Simulation summary

We ran r²SCAN+rVV10 on KTl2VO4 (P-1, No. 2) and found that its bulk elastic modulus is 21 GPa. When sodium tetrafluoroferrate (I4_1/a, No. 88) is calculated with r²SCAN+U, the FM stabilisation energy against the most favourable competing order is -10 meV per magnetic atom.